When tetragonal Sc2Hf5N8 (space group I4/mmm) is calculated with r²SCAN, the bulk modulus is 233 GPa.